| compound | space group | method | remark | formation energy [eV atom⁻¹] |
|---|---|---|---|---|
| Ca3Fe2PbO9 | P-3m1 | LDA | doubtful: it includes the strain energy of another functional's geometry | -2.16 |